DFT-PBEsol run on potassium sodium gold selenide KNaAu2Se2 (space group Amm2, No. 38), neutral Se on the Au site, relative to the pure elements, supercell of 24 atoms finished: E_form = 0.76 eV
DFT-PBEsol run on Pd9Sn2Bi (space group P4/mmm), neutral Sn-on-Pd antisite (site 3 of 4), 24-atom cell, from the pure elements finished: E_form = 1.76 eV
WC run on Zr2PdAu3 (space group P4mm), neutral Pd-on-Au antisite (next to 5 Au and 5 Zr), 24-atom cell, from the pure elements (remark: doubtful: it includes the strain energy of another functional's geometry) finished: E_form = -0.36 eV
DFT-PBEsol run on K2CaSnO4 (space group P2/m), neutral K-on-Ca antisite, 32-atom cell, from the pure elements finished: E_form = 5.58 eV
hybrid DFT (HSE06) run on magnesium vanadium oxide Mg2V2O7 (space group C2/m, No. 12), neutral O vacancy (2-fold site), relative to the pure elements, supercell of 33 atoms finished: E_form = 2.24 eV
vdW-DF-cx run on Se5Te (space group C2, No. 5), neutral Se vacancy (site 2 of 3), supercell size: 36 atoms, chemical potential limit: Te-rich (remark: doubtful: it includes the strain energy of another functional's geometry) finished: E_form = 0.96 eV
DFT (r2SCAN) run on scandium selenide ScSe (space group P63/mmc, No. 194), neutral O in an interstitial position, supercell size: 36 atoms, chemical potential limit: Sc-rich (remark: doubtful: it includes the strain energy of another functional's geometry) finished: E_form = -2.83 eV
DFT (r2SCAN) run on gallium aluminum antimonide Ga4AlSb5 (space group I-4m2, No. 119), neutral Sb on the Al site, relative to the pure elements, supercell of 50 atoms (remark: doubtful) finished: E_form = 2.05 eV
rev-vdW-DF2 run on intermetallic Ti3In (space group Pm-3n, No. 223), neutral In vacancy, supercell size: 32 atoms, chemical potential limit: Ti-rich (remark: doubtful: it includes the strain energy of another functional's geometry) finished: E_form = 2.85 eV
SevenNet-0 (machine-learned potential) run on Cd2Pb2SSe3 (space group P1, No. 1), neutral O in an interstitial position, relative to the pure elements, supercell of 32 atoms finished: E_form = -0.38 eV
DFT-PBEsol run on calcium molybdenum telluride CaMo6Te6 (space group P-6, No. 174), neutral Te interstitial, relative to the pure elements, supercell of 26 atoms finished: E_form = 1.79 eV
r2SCAN+D3(BJ) run on Y2Sc3AlN6 (space group Pm), neutral Y vacancy (site 1 of 2), 24-atom cell, from the pure elements finished: E_form = 9.18 eV
DFT-PBEsol run on NbNi2Al3 (space group P4/mmm), neutral Al vacancy (4-fold site), 24-atom cell, from the pure elements finished: E_form = 2.94 eV
SevenNet-l3i5 (machine-learned potential) run on intermetallic TiMnFe4 (space group F-43m, No. 216), neutral Ti vacancy, relative to the pure elements, supercell of 24 atoms finished: E_form = 3.59 eV
PET-MAD-S 1.6 (machine-learned potential) run on intermetallic Ti3Mo2Al (space group P4/mmm, No. 123), neutral Al on the Mo site, relative to the pure elements, supercell of 24 atoms finished: E_form = -1.14 eV
r2SCAN-L run on intermetallic Sc3TaPt12 (space group P4/mmm, No. 123), neutral Pt vacancy (site 1 of 5), relative to the pure elements, supercell of 32 atoms (remark: doubtful: it includes the strain energy of another functional's geometry) finished: E_form = 1.95 eV
hybrid DFT (HSE06) run on titanium hafnium niobium oxide TiHf2NbO8 (space group Cmm2, No. 35), neutral Hf vacancy (site 1 of 2), relative to the pure elements, supercell of 24 atoms (remark: doubtful: it includes the strain energy of another functional's geometry) finished: E_form = 11.05 eV
DFT (r2SCAN) run on gallium aluminum arsenide Ga6AlAs7 (space group R3, No. 146), neutral Ga vacancy (site 1 of 2), relative to the pure elements, supercell of 42 atoms (remark: doubtful) finished: E_form = 3.73 eV
DFT (LDA) run on sodium barium iridium hydride NaBaIrH6 (space group F-43m, No. 216), neutral Na on the Ir site, relative to the pure elements, supercell of 72 atoms (remark: doubtful: it includes the strain energy of another functional's geometry) finished: E_form = 7.66 eV
DFT-PBEsol run on scandium gallium aluminum nitride ScGa2AlN4 (space group Amm2, No. 38), neutral Al vacancy, relative to the pure elements, supercell of 32 atoms finished: E_form = 9.04 eV
PET-OMat-S (machine-learned potential) run on C3Si2Ti (space group Cm, No. 8), neutral Si vacancy (site 2 of 4), relative to the pure elements, supercell of 48 atoms finished: E_form = 3.80 eV
MS1 run on SSe3Y4 (space group Pm-3m, No. 221), neutral S on the Se site, relative to the pure elements, supercell of 32 atoms (remark: doubtful: it includes the strain energy of another functional's geometry) finished: E_form = -0.60 eV
DFT (r2SCAN) run on indium gallium telluride InGa2Te4 (space group I-4, No. 82), neutral Te vacancy, relative to the pure elements, supercell of 35 atoms (remark: doubtful: this method may have relaxed the cell to another structure than the given one) finished: E_form = -0.06 eV
MACE-MPA-0 (machine-learned potential) run on intermetallic CoPt2Ni2 (space group I4mm, No. 107), neutral Co on the Ni site (next to 4 Co, 4 Ni and 4 Pt), relative to the pure elements, supercell of 25 atoms finished: E_form = -0.08 eV
r2SCAN+SOC run on intermetallic Ba2Rh3IrSn4 (space group P-4m2, No. 115), neutral Ir interstitial, relative to the pure elements, supercell of 30 atoms (remark: doubtful: it includes the strain energy of another functional's geometry) finished: E_form = 1.75 eV
DFT (r2SCAN) run on AsGa2N (space group R3m, No. 160), neutral As vacancy, relative to the pure elements, supercell of 28 atoms finished: E_form = 0.55 eV
DFT-PBEsol run on CaLa2Cu2Al7 (space group C2/m), neutral Ca-on-La antisite, 36-atom cell, from the pure elements finished: E_form = 0.50 eV
hybrid DFT (HSE06) run on Ga2Al2P3Sb (space group Amm2), neutral Ga vacancy (next to 2 P and 2 Sb), 32-atom cell, from the pure elements (remark: doubtful: it includes the strain energy of another functional's geometry) finished: E_form = 2.71 eV
DFT (r2SCAN) run on AuGa5Te8 (space group C2), neutral Ga vacancy (site 4 of 4), 56-atom cell, from the pure elements finished: E_form = 2.07 eV
DFT (r2SCAN) run on Hf2Se2Te4Ti, neutral Hf vacancy in a sheet, relative to the pure elements, supercell of 27 atoms finished: E_form = 5.44 eV
DFT-PBEsol run on Hf5ZrN4O6 (space group Cm), neutral Hf vacancy (site 3 of 5), 32-atom cell, from the pure elements finished: E_form = 13.54 eV
rVV10 run on niobium tungsten telluride NbWTe4 (space group P-3m1, No. 164), neutral Nb vacancy, relative to the pure elements, supercell of 48 atoms finished: E_form = 2.08 eV